Simulation summary

reaction Ru(C2H5)Cp(CO)2* → Ru(cyclo[CCHCHCHCH])(C2H5)(CO)2* + H* on Ru(0001)
functional: optB88-vdW//rev-vdW-DF2
remark: this method puts whole depositions too far uphill; a ligand is bound by another atom than usual
reaction energy (each species adsorbed separately): -1.45 eV

bare molybdenum(110), reaction [C4H9O3P]H* + MoO2Cl2 → [C4H9O3P]MoOCl2(OH)* at a full inhibitor layer of butylphosphonic acid (bound by BuPO3H2 → PC4H10O3* + ½ H2; 5.9 per nm²), 1.54 nm² supercell
functional: optB88-vdW//r2SCAN+rVV10
remark: not checked against measurements
reaction energy (from the separated reactants to the adsorbed products): -0.57 eV